DFT results

- rhombohedral Pb3CdSSe3 (#160), -1% biaxial strain in the (0001) plane: DFT (PBE) harmonic mean of the directional hole effective masses 0.229 mₑ, E_strain 1.512 meV atom⁻¹, mean biaxial stress (tension positive) -0.842 GPa
- cubic PbHfO3 (Pm-3m): DFT (PBEsol) (remark: doubtful) harmonic mean of the directional hole effective masses 0.459 mₑ
- trigonal ordered Cs0.5Rb0.5I (#164): DFT (PBEsol) harmonic mean of the directional hole effective masses 1.143 mₑ, shear modulus (VRH average) 4.36 GPa, VRH Young's modulus 11.47 GPa, second-order elastic constant C11 13.22 GPa, second-order elastic constant C12 8.50 GPa
- HgBe2SeTe2 (I-4m2): WC harmonic mean of the directional hole effective masses 0.220 mₑ
- trigonal Zn6SeTe5 (#156): r2SCAN meta-GGA harmonic mean of the directional hole effective masses 0.287 mₑ
- K4ZnP2 (C2221), +4.5% biaxial strain in the (001) plane: r2SCAN meta-GGA (remark: doubtful) harmonic mean of the directional hole effective masses 1.530 mₑ
- BiSbSe3, sheet: DFT (PBE) harmonic mean of the directional hole effective masses 0.872 mₑ
- PbFCl-type BaFCl: DFT-LDA harmonic mean of the directional hole effective masses 1.315 mₑ
- rhombohedral Bi2FeAlO6 (#146), +3% biaxial strain in the (0001) plane: r2SCAN meta-GGA (remark: not the ground state; doubtful: two programs disagree under PBEsol) harmonic mean of the directional hole effective masses 2.095 mₑ, E_strain 21.58 meV atom⁻¹
- rhombohedral GeSi6 (#160), +1% biaxial strain in the (0001) plane: DFT-LDA harmonic mean of the directional hole effective masses 0.206 mₑ, E_strain 2.700 meV atom⁻¹, mean biaxial stress (tension positive) 2.102 GPa
- rutile GeO2 (P42/mnm), -1% uniaxial strain along [001]: DFT (PBE) harmonic mean of the directional hole effective masses 1.429 mₑ, E_strain 1.172 meV atom⁻¹, stress along the uniaxial loading direction (positive for tension) -3.845 GPa
- CaZn3O4 (I-42m), +1% uniaxial strain along [100]: DFT (PBEsol) harmonic mean of the directional hole effective masses 1.040 mₑ, E_strain 0.179 meV atom⁻¹, stress along the uniaxial loading direction (positive for tension) 0.495 GPa
- monoclinic Sn4S2TeSe (#6), +2.4% biaxial strain in the (001) plane, other dimensions held: optB88-vdW harmonic mean of the directional hole effective masses 1.244 mₑ
- Sn3Se5S, 2D sheet: DFT (PBE) harmonic mean of the directional hole effective masses 0.410 mₑ
- trigonal ordered Mg0.5Zn0.5O (#164): DFT-LDA harmonic mean of the directional hole effective masses 1.208 mₑ
- α-MgH2, at 16 GPa: DFT (PBE) harmonic mean of the directional hole effective masses 0.915 mₑ
- monoclinic InGa2BN4 (#8), at 5 GPa: LAK harmonic mean of the directional hole effective masses 0.553 mₑ
- LaCuSTe (P21/c), +0.75% biaxial strain in the (010) plane: r2SCAN meta-GGA harmonic mean of the directional hole effective masses 0.405 mₑ, E_strain 0.810 meV atom⁻¹, mean biaxial stress (tension positive) 0.800 GPa
- orthorhombic LaScS3 (#62), -2.25% biaxial strain in the (010) plane, other dimensions held: DFT (PBE) harmonic mean of the directional hole effective masses 0.454 mₑ
- tetragonal ordered Hf0.75Zr0.25O2 (#111), -2.25% biaxial strain in the (001) plane: WC harmonic mean of the directional hole effective masses 1.221 mₑ
- rhombohedral NaInO2 (#166), +1% uniaxial strain along [11-20]: DFT (PBEsol) (remark: doubtful) harmonic mean of the directional hole effective masses 1.570 mₑ
- tetragonal CaPbTe2 (#123): TPSS (remark: doubtful) harmonic mean of the directional hole effective masses 0.149 mₑ
- orthorhombic Mg4SSeTe2 (#44): GLLB-SC harmonic mean of the directional hole effective masses 0.595 mₑ
- orthorhombic CaAl2HfO6 (#44): DFT (PBE) harmonic mean of the directional hole effective masses 1.181 mₑ
- monoclinic Sc2AlBN4 (#8): AM05 (remark: doubtful) harmonic mean of the directional hole effective masses 0.910 mₑ
- hexagonal Lu3CuS3Te2 (#189): DFT-LDA harmonic mean of the directional hole effective masses 0.541 mₑ
- orthorhombic Mg2CdZn2Te5 (#44): DFT (PBEsol) harmonic mean of the directional hole effective masses 0.300 mₑ, shear modulus (VRH average) 15.72 GPa, VRH Young's modulus 41.95 GPa, Poisson's ratio (Voigt–Reuss–Hill average) 0.334, longitudinal acoustic velocity (polycrystalline average) 3.574 km/s
- SrCaHf2O6 (Fm-3m): DFT (PBEsol) (remark: doubtful) harmonic mean of the directional hole effective masses 1.237 mₑ
- monoclinic SnHfSiO6 (#3), -3% uniaxial strain along [010]: DFT (PBEsol) (remark: doubtful) harmonic mean of the directional hole effective masses 3.617 mₑ
- rhombohedral ordered KCl0.5Br0.5 (#166), +1% biaxial strain in the (0001) plane, other dimensions held: r2SCAN+D3(BJ) (remark: doubtful) harmonic mean of the directional hole effective masses 1.814 mₑ
- w-AlN, +1% uniaxial strain along [11-20]: r2SCAN meta-GGA harmonic mean of the directional hole effective masses 0.680 mₑ, E_strain 1.081 meV atom⁻¹, stress along the uniaxial loading direction (positive for tension) 3.424 GPa
- trigonal ordered MoS1.25Se0.75 (#156), -2.4% biaxial strain in the (0001) plane: PBE+D3(BJ) harmonic mean of the directional hole effective masses 1.278 mₑ, E_strain 18.23 meV atom⁻¹, mean biaxial stress (tension positive) -6.772 GPa